With DFT (r2SCAN), we obtain for Ba2YCu2CoO7 (Pmmm) a reflectance difference between polarizations at 633 nm of 41 points, a mean imaginary relative permittivity ε″ due to interband transitions in the 800–2500 nm range of 0.6, an average 700–1350 nm optical absorption per particle volume for a small spherical nanoparticle in water of 21.0 μm² per μm³ and an average 400–700 nm optical absorption per particle volume for a small spherical nanoparticle in water of 17.4 μm² per μm³.

Calculations on trigonal Li5H4 (P-3m1, #164) with r2SCAN+rVV10 yield a reflectance difference between polarizations at 633 nm of 17 points.

Calculations on rhombohedral Li4F3 (R-3m, #166) with r2SCAN+rVV10 yield a reflectance difference between polarizations at 633 nm of 87 points.

Calculations on inverse perovskite AlSc3N with DFT (r2SCAN) yield a reflectance difference between polarizations at 633 nm of 0 points, a mean imaginary relative permittivity ε″ due to interband transitions in the 800–2500 nm range of 5.0, an average 700–1350 nm optical absorption per particle volume for a small spherical nanoparticle in water of 2.37 μm² per μm³ and an average 400–700 nm optical absorption per particle volume for a small spherical nanoparticle in water of 13.1 μm² per μm³.

With DFT (r2SCAN), we obtain for Heusler Co2FeSn (Fm-3m) a reflectance difference between polarizations at 633 nm of 0 points, a mean imaginary relative permittivity ε″ due to interband transitions in the 800–2500 nm range of 6.6, an average 700–1350 nm optical absorption per particle volume for a small spherical nanoparticle in water of 6.52 μm² per μm³ and an average 400–700 nm optical absorption per particle volume for a small spherical nanoparticle in water of 17.6 μm² per μm³.

With DFT (PBEsol), we obtain for NbS (P-6m2) (wavelength: 633, thickness: 10) a reflectance difference between polarizations at 633 nm of 5 points, an average 400–700 nm optical absorption per particle volume for a small spherical nanoparticle in water of 11.2 μm² per μm³, an average 700–1350 nm optical absorption per particle volume for a small spherical nanoparticle in water of 9.2 μm² per μm³ and a mean imaginary relative permittivity ε″ due to interband transitions in the 800–2500 nm range of 23.1.

With DFT (r2SCAN), we obtain for orthorhombic TiSc3N4 (Cmmm, #65) a reflectance difference between polarizations at 633 nm of 2 points, a mean imaginary relative permittivity ε″ due to interband transitions in the 800–2500 nm range of 1.0, an average 700–1350 nm optical absorption per particle volume for a small spherical nanoparticle in water of 24.4 μm² per μm³ and an average 400–700 nm optical absorption per particle volume for a small spherical nanoparticle in water of 6.7 μm² per μm³.

Calculations on tetragonal Nb4Sr3Li2O13 (I4/mmm, #139) with r2SCAN+rVV10 yield a reflectance difference between polarizations at 633 nm of 2 points.

With DFT (PBEsol), we obtain for La4SbTe2 (I-42d) (wavelength: 633, thickness: 10) a reflectance difference between polarizations at 633 nm of 1 points and a redness minus yellowness (a* − b*) of 7.2.

Calculations on orthorhombic RuCuO4 (Cmmm, #65) with DFT (r2SCAN) yield a reflectance difference between polarizations at 633 nm of 5 points.

Calculations on hexagonal Al3TiC3 (P63/mmc, #194) (wavelength: 633, thickness: 10) with DFT (r2SCAN) yield a reflectance difference between polarizations at 633 nm of 0 points.

Calculations on MgZr2N3 (Pnma) with DFT (r2SCAN) yield a reflectance difference between polarizations at 633 nm of 55 points, a mean imaginary relative permittivity ε″ due to interband transitions in the 800–2500 nm range of 7.9, an average 700–1350 nm optical absorption per particle volume for a small spherical nanoparticle in water of 18.7 μm² per μm³ and an average 400–700 nm optical absorption per particle volume for a small spherical nanoparticle in water of 20.1 μm² per μm³.

Calculations on PrThPd6 (P4/mmm) with DFT (r2SCAN) yield a reflectance difference between polarizations at 633 nm of 0 points, a mean imaginary relative permittivity ε″ due to interband transitions in the 800–2500 nm range of 3.48, an average 700–1350 nm optical absorption per particle volume for a small spherical nanoparticle in water of 2.7 μm² per μm³ and an average 400–700 nm optical absorption per particle volume for a small spherical nanoparticle in water of 7.6 μm² per μm³.

Calculations on BaSrZrNbO6 (F-43m) with DFT (r2SCAN) yield a reflectance difference between polarizations at 633 nm of 0 points and a redness minus yellowness (a* − b*) of 5.7.

With DFT (r2SCAN), we obtain for rhombohedral TaCaN2 (R-3m, #166) a reflectance difference between polarizations at 633 nm of 14 points, a mean imaginary relative permittivity ε″ due to interband transitions in the 800–2500 nm range of 1.5, an average 700–1350 nm optical absorption per particle volume for a small spherical nanoparticle in water of 18.65 μm² per μm³ and an average 400–700 nm optical absorption per particle volume for a small spherical nanoparticle in water of 18.7 μm² per μm³.

With DFT (r2SCAN), we obtain for full-Heusler AlFeCo2 a reflectance difference between polarizations at 633 nm of 0 points, a mean imaginary relative permittivity ε″ due to interband transitions in the 800–2500 nm range of 3.6, an average 700–1350 nm optical absorption per particle volume for a small spherical nanoparticle in water of 6.7 μm² per μm³ and an average 400–700 nm optical absorption per particle volume for a small spherical nanoparticle in water of 11.6 μm² per μm³.

With DFT (r2SCAN), we obtain for tetragonal ZrY4N5 (I4/m, #87) a reflectance difference between polarizations at 633 nm of 1 points and a redness minus yellowness (a* − b*) of 11.9.

With DFT (r2SCAN), we obtain for Sc5GeSe5 (C2/m) a reflectance difference between polarizations at 633 nm of 4 points, a mean imaginary relative permittivity ε″ due to interband transitions in the 800–2500 nm range of 3.6, an average 700–1350 nm optical absorption per particle volume for a small spherical nanoparticle in water of 4.8 μm² per μm³ and an average 400–700 nm optical absorption per particle volume for a small spherical nanoparticle in water of 11.2 μm² per μm³.

With r2SCAN+rVV10, we obtain for tetragonal InSr4O5 (I4, #79) a reflectance difference between polarizations at 633 nm of 13 points.

Calculations on monoclinic SnHo3Te2 (C2/m, #12) with DFT (r2SCAN) yield a reflectance difference between polarizations at 633 nm of 1 points.

Calculations on double perovskite OsMgSr2O6 with DFT (r2SCAN) yield a reflectance difference between polarizations at 633 nm of 0 points, a mean imaginary relative permittivity ε″ due to interband transitions in the 800–2500 nm range of 0.3, an average 700–1350 nm optical absorption per particle volume for a small spherical nanoparticle in water of 1.07 μm² per μm³ and an average 400–700 nm optical absorption per particle volume for a small spherical nanoparticle in water of 3.9 μm² per μm³.

With DFT (r2SCAN), we obtain for orthorhombic MgSrN (Cmcm, #63) a reflectance difference between polarizations at 633 nm of 4 points.

Calculations on Sc2ZrN3 (Immm) with DFT (r2SCAN) yield a reflectance difference between polarizations at 633 nm of 23 points, a mean imaginary relative permittivity ε″ due to interband transitions in the 800–2500 nm range of 0.8, an average 700–1350 nm optical absorption per particle volume for a small spherical nanoparticle in water of 31.7 μm² per μm³ and an average 400–700 nm optical absorption per particle volume for a small spherical nanoparticle in water of 13.1 μm² per μm³.

With DFT (r2SCAN), we obtain for cubic In5ZnO8 (F-43m, #216) a reflectance difference between polarizations at 633 nm of 0 points and a redness minus yellowness (a* − b*) of 16.4.

Calculations on tetragonal TiOF (P4/mmm, #123) with DFT (r2SCAN) yield a reflectance difference between polarizations at 633 nm of 83 points.

Calculations on GaTa4Te4Se4 (F-43m) (wavelength: 633, thickness: 10) with r2SCAN+rVV10 yield a reflectance difference between polarizations at 633 nm of 0 points.

Calculations on thiospinel CuIr2S4 (Fd-3m) (wavelength: 633, thickness: 10) with r2SCAN+rVV10 yield a reflectance difference between polarizations at 633 nm of 0 points.

Calculations on cubic HgCs2SbBr6 (Fm-3m, #225) (wavelength: 633, thickness: 10) with r2SCAN+rVV10 yield a reflectance difference between polarizations at 633 nm of 0 points.

With DFT (r2SCAN), we obtain for hexagonal TaS (P-6m2, #187) a reflectance difference between polarizations at 633 nm of 19 points, a mean imaginary relative permittivity ε″ due to interband transitions in the 800–2500 nm range of 21.2, an average 700–1350 nm optical absorption per particle volume for a small spherical nanoparticle in water of 5.8 μm² per μm³ and an average 400–700 nm optical absorption per particle volume for a small spherical nanoparticle in water of 17.0 μm² per μm³.

Calculations on cubic Ga3Te4 (P-43m, #215) with r2SCAN+rVV10 yield a reflectance difference between polarizations at 633 nm of 0 points, a mean imaginary relative permittivity ε″ due to interband transitions in the 800–2500 nm range of 2.9, an average 700–1350 nm optical absorption per particle volume for a small spherical nanoparticle in water of 13.0 μm² per μm³ and an average 400–700 nm optical absorption per particle volume for a small spherical nanoparticle in water of 6.7 μm² per μm³.

Calculations on orthorhombic Bi2Sr3O (Cmcm, #63) with r2SCAN+rVV10 yield a reflectance difference between polarizations at 633 nm of 76 points, a mean imaginary relative permittivity ε″ due to interband transitions in the 800–2500 nm range of 1.4, an average 700–1350 nm optical absorption per particle volume for a small spherical nanoparticle in water of 11.7 μm² per μm³ and an average 400–700 nm optical absorption per particle volume for a small spherical nanoparticle in water of 22.2 μm² per μm³.

With DFT (r2SCAN), we obtain for trigonal Li2Cs2As (P-3m1, #164) a reflectance difference between polarizations at 633 nm of 7 points.